DFT results

Task: estimate the HSE06 result for V_N in BN (boron nitride) (F4̄3m) (charge +2, spin 1/2, about Td symmetry, nucleus: B with 4 N at 1.54 to 1.61 Å, 2.39 Å from the atom with the most spin, mean of 12 alike) (remark: in a test radical the isotropic part was over 25% off the all-electron value).
Answer: ¹¹B Fermi contact term A_iso 3.76 MHz and dipolar hyperfine coupling T of ¹¹B (A∥ = a_iso + 2T) 0.72 MHz

Q: What does PBEsol on HSE06 geometries give for B on C's site next to interstitial O in 4H-SiC (P63mc) (4H polytype, charge 0, spin 1/2, on the hexagonal site of C, about Cs symmetry, nucleus: B with 1 O at 1.40 Å and 3 Si at 1.89 to 2.09 Å, part of the defect and with the most spin) (remark: this charge is never the stable one)?
A: The ¹¹B Fermi contact term A_iso is 22.8 MHz, the dipolar hyperfine coupling T of ¹¹B (A∥ = a_iso + 2T) is 27.1 MHz, the e²qQ/h for ¹¹B is -2.36 MHz and the spin density integrated over the atom's Voronoi cell is 0.393 electrons.